First-principles data

Q: What does ωB97M-V/SMD//B3LYP-D4 with no outer waters give for the aqueous conversion of [FeCl3(H2O)2]⁻ (trigonal bipyramidal, quintet) to [FeCl3(H2O)3]⁻ (octahedral, quintet) (water gained or lost referenced to the liquid) (remark: not checked against measurements)?
A: The standard free energy change ΔG° at 25 °C is 17.7 kJ/mol.

Q: What does LC-ωPBE-D3(BJ)/SMD//B3LYP-D4 with no outer waters give for the aqueous conversion of [Sc(C2H5NO2)(OH)(H2O)4]²⁺ (pentagonal bipyramidal, singlet, ligand bound by 2 carboxyl O, protonated at amine N) to [Sc(C2H5NO2)(OH)(H2O)5]²⁺ (capped octahedral, singlet, ligand bound by 1 carboxyl O, protonated at amine N) (balanced by liquid water; ligand, in any protonation state: glycinate) (remark: not checked against measurements)?
A: The standard free energy change ΔG° at 25 °C is 13.3 kJ/mol.

Q: What does ωB97M-V/SMD//B3LYP-D4 with 12 explicit outer waters and a learned potential's vibrations give for the aqueous conversion of [Zr(C2H3O2)(OH)(H2O)6]²⁺ (square antiprismatic, singlet, ligand bound by 1 carboxyl O) to [Zr(C2H3O2)(OH)(H2O)4]²⁺ (pentagonal bipyramidal, singlet, ligand bound by 2 carboxyl O) (balanced by liquid water; ligand, in any protonation state: acetate) (remark: not checked against measurements; unsure by about 10 kJ/mol)?
A: The standard free energy change ΔG° at 25 °C is 9.0 kJ/mol.

Task: estimate the ωB97M-V/SMD//B3LYP-D4 with no outer waters result for the aqueous conversion of [TiO(C2H3O2)2(H2O)2] (distorted pentagonal bipyramidal, singlet, ligand bound by 4 carboxyl O) to [Ti(C2H3O2)2(OH)2] (octahedral, singlet, ligand bound by 4 carboxyl O) (balanced by liquid water; ligand, in any protonation state: acetate) (remark: not checked against measurements).
Answer: standard free energy change ΔG° at 25 °C 5.7 kJ/mol

Q: What does r2SCAN-D4/SMD//B3LYP-D4 with no outer waters give for the aqueous conversion of [Ta(SO3)(OH)3(H2O)] (distorted octahedral, singlet, ligand bound by 2 O) to [Ta(HSO3)(OH)4(H2O)] (octahedral, singlet, ligand bound by 1 O, protonated at O) (balanced by liquid water; ligand, in any protonation state: sulfite) (remark: not checked against measurements)?
A: The standard free energy change ΔG° at 25 °C is 14.7 kJ/mol.

Task: estimate the PBE0-D3(BJ)/SMD//B3LYP-D4 with no outer waters result for the aqueous conversion of [Hg(C5H7O2)(H2O)]⁺ (linear, singlet, ligand bound by 1 C) to [Hg(C5H7O2)(H2O)2]⁺ (T-shaped, singlet, ligand bound by 1 C) (balanced by liquid water; ligand, in any protonation state: acetylacetonate) (remark: not checked against measurements).
Answer: standard free energy change ΔG° at 25 °C 5.2 kJ/mol

Task: estimate the PBE0-D3(BJ)/SMD//B3LYP-D4 with no outer waters result for the aqueous conversion of [TaO(C2HO4)(C2O4)(H2O)2] (pentagonal bipyramidal, singlet, ligand bound by 4 carboxyl O, protonated at carboxyl O) to [Ta(C2O4)2(OH)(H2O)] (octahedral, singlet, ligand bound by 4 carboxyl O) (balanced by liquid water; ligand, in any protonation state: oxalate) (remark: not checked against measurements).
Answer: standard free energy change ΔG° at 25 °C -6.8 kJ/mol

Q: What does LC-ωPBE-D3(BJ)/SMD//B3LYP-D4 with no outer waters give for the aqueous conversion of [Zr(H2PO4)(OH)(H2O)6]²⁺ (dodecahedral, singlet, ligand bound by 1 phosphoryl O, protonated at phosphoryl O ×2) to [Zr(H2PO4)(OH)(H2O)5]²⁺ (pentagonal bipyramidal, singlet, ligand bound by 1 phosphoryl O, protonated at phosphoryl O ×2) (balanced by liquid water; ligand, in any protonation state: phosphate) (remark: not checked against measurements)?
A: The standard free energy change ΔG° at 25 °C is -4.9 kJ/mol.

Task: estimate the ωB97M-V/SMD//B3LYP-D4 with no outer waters result for the aqueous conversion of [In(HO2)2(H2O)5]⁺ (capped octahedral, singlet, ligand bound by 2 O, protonated at O ×2) to [In(HO2)(H2O2)(OH)(H2O)3]⁺ (octahedral, singlet, ligand bound by 1 O and 1 OH, protonated at O ×2 and coordinated O) (balanced by liquid water; ligand, in any protonation state: peroxide) (remark: not checked against measurements).
Answer: standard free energy change ΔG° at 25 °C -12.2 kJ/mol

Q: What does ωB97M-V/SMD//B3LYP-D4 with 12 explicit outer waters and a learned potential's vibrations give for the aqueous conversion of [Cd(NO3)2(H2O)4] (pentagonal bipyramidal, singlet, ligand bound by 3 O) to [Cd(NO3)2(H2O)3] (pentagonal bipyramidal, singlet, ligand bound by 4 O) (balanced by liquid water; ligand, in any protonation state: nitrate) (remark: not checked against measurements; unsure by about 10 kJ/mol)?
A: The standard free energy change ΔG° at 25 °C is 9.0 kJ/mol.

Q: What does LC-ωPBE-D3(BJ)/SMD//B3LYP-D4 with no outer waters give for the aqueous conversion of [Ru(NH3)(OH)4(H2O)] (octahedral, triplet) to [Ru(NH3)(OH)4] (trigonal bipyramidal, singlet) (water gained or lost referenced to the liquid) (remark: not checked against measurements)?
A: The standard free energy change ΔG° at 25 °C is 1.5 kJ/mol.

Task: estimate the r2SCAN-D4/SMD//B3LYP-D4 with no outer waters result for the aqueous conversion of [B(C3H3O4)(OH)2(H2O)] (tetrahedral, singlet, ligand bound by 1 carboxyl O, protonated at carboxyl O) to [B(C3H3O4)(OH)2] (trigonal planar, singlet, ligand bound by 1 carboxyl O, protonated at carboxyl O) (balanced by liquid water; ligand, in any protonation state: malonate) (remark: not checked against measurements).
Answer: standard free energy change ΔG° at 25 °C -9.6 kJ/mol

Task: estimate the ωB97M-V/SMD//B3LYP-D4 with 12 explicit outer waters and a learned potential's vibrations result for the aqueous conversion of [Hf(C2H5NO2)(OH)4(H2O)] (octahedral, singlet, ligand bound by 1 carboxyl O, protonated at amine N) to [Hf(C2H4NO2)(OH)3(H2O)] (octahedral, singlet, ligand bound by 1 amine N and 1 carboxyl O) (balanced by liquid water; ligand, in any protonation state: glycinate) (remark: not checked against measurements; unsure by about 10 kJ/mol).
Answer: standard free energy change ΔG° at 25 °C 6.0 kJ/mol

Q: What does PBE0-D3(BJ)/SMD//B3LYP-D4 with no outer waters give for the aqueous conversion of [RuF4(OH)(H2O)]⁻ (octahedral, triplet) to [RuF4(OH)(H2O)]⁻ (octahedral, singlet) (remark: not checked against measurements)?
A: The standard free energy change ΔG° at 25 °C is 85.1 kJ/mol.

Q: What does PBE0-D3(BJ)/SMD//B3LYP-D4 with no outer waters give for the aqueous conversion of [Fe(NO3)(OH)(H2O)4]⁺ (octahedral, sextet, ligand bound by 1 O) to [Fe(NO3)(OH)(H2O)3]⁺ (octahedral, sextet, ligand bound by 2 O) (balanced by liquid water; ligand, in any protonation state: nitrate) (remark: not checked against measurements; a structure keeps a stray imaginary mode)?
A: The standard free energy change ΔG° at 25 °C is -1.1 kJ/mol.

Q: What does PBE0-D3(BJ)/SMD//B3LYP-D4 with no outer waters give for the aqueous conversion of [Sc(HO2)3(H2O)3] (distorted dodecahedral, singlet, ligand bound by 3 O and 2 OH, protonated at O and coordinated O ×2) to [Sc(HO2)3(H2O)] (pentagonal bipyramidal, singlet, ligand bound by 3 O and 3 OH, protonated at coordinated O ×3) (balanced by liquid water; ligand, in any protonation state: peroxide) (remark: not checked against measurements)?
A: The standard free energy change ΔG° at 25 °C is -14.0 kJ/mol.

Task: estimate the ωB97M-V/SMD//B3LYP-D4 with no outer waters result for the aqueous conversion of [Co(C2H8N2)(H2O)4]³⁺ (octahedral, singlet, ligand bound by 2 amine N) to [Co(C2H9N2)(OH)(H2O)4]³⁺ (octahedral, singlet, ligand bound by 1 amine N, protonated at amine N) (balanced by liquid water; ligand, in any protonation state: ethylenediamine) (remark: not checked against measurements).
Answer: standard free energy change ΔG° at 25 °C 38.4 kJ/mol

Q: What does ωB97M-V/SMD//B3LYP-D4 with no outer waters give for the aqueous conversion of [TiOCl2(OH)(H2O)2]⁻ (distorted octahedral, singlet) to [TiOCl2(OH)(H2O)]⁻ (square pyramidal, singlet) (water gained or lost referenced to the liquid) (remark: not checked against measurements)?
A: The standard free energy change ΔG° at 25 °C is -2.3 kJ/mol.

Q: What does ωB97M-V/SMD//B3LYP-D4 with no outer waters give for the formation of trigonal bipyramidal [HfF(OH)3(H2O)] (singlet) from distorted octahedral [HfF(OH)3(H2O)2] (singlet) in water (water gained or lost referenced to the liquid) (remark: not checked against measurements)?
A: The standard free energy change ΔG° at 25 °C is 18.4 kJ/mol.

Task: estimate the PBE0-D3(BJ)/SMD//B3LYP-D4 with no outer waters result for the aqueous conversion of [Cu(CH2N5)(OH)(H2O)3] (square pyramidal, doublet, ligand bound by 1 ring N) to [Cu(CH2N5)(OH)(H2O)2] (square planar, doublet, ligand bound by 1 ring N) (balanced by liquid water; ligand, in any protonation state: 5-aminotetrazolate) (remark: not checked against measurements).
Answer: standard free energy change ΔG° at 25 °C -0.8 kJ/mol

Q: What does LC-ωPBE-D3(BJ)/SMD//B3LYP-D4 with no outer waters give for the aqueous conversion of [Fe(C2H6O7P2)(OH)(H2O)3] (octahedral, sextet, ligand bound by 2 phosphoryl O, protonated at alcohol O and phosphoryl O ×2) to [Fe(C2H5O7P2)(H2O)4] (octahedral, sextet, ligand bound by 2 phosphoryl O, protonated at alcohol O and phosphoryl O) (balanced by liquid water; ligand, in any protonation state: 1-hydroxyethane-1,1-diphosphonate) (remark: not checked against measurements)?
A: The standard free energy change ΔG° at 25 °C is 11.7 kJ/mol.

Task: estimate the r2SCAN-D4/SMD//B3LYP-D4 with no outer waters result for the aqueous conversion of [Ag(C3H4N2)(H2O)3]⁺ (roughly tetrahedral, singlet, ligand bound by 1 ring N, protonated at ring N) to [Ag(C3H4N2)(H2O)2]⁺ (T-shaped, singlet, ligand bound by 1 ring N, protonated at ring N) (balanced by liquid water; ligand, in any protonation state: pyrazole) (remark: not checked against measurements).
Answer: standard free energy change ΔG° at 25 °C -6.9 kJ/mol

Q: What does ωB97M-V/SMD//B3LYP-D4 with no outer waters give for the aqueous conversion of [GaCl2(OH)(H2O)2] (trigonal bipyramidal, singlet) to [GaCl2(OH)(H2O)] (tetrahedral, singlet) (water gained or lost referenced to the liquid) (remark: not checked against measurements)?
A: The standard free energy change ΔG° at 25 °C is -7.1 kJ/mol.

Q: What does r2SCAN-D4/SMD//B3LYP-D4 with no outer waters give for the aqueous conversion of [HfCl2(OH)2(H2O)2] (distorted octahedral, singlet) to [HfCl2(OH)2(H2O)3] (capped octahedral, singlet) (water gained or lost referenced to the liquid) (remark: not checked against measurements)?
A: The standard free energy change ΔG° at 25 °C is 25.8 kJ/mol.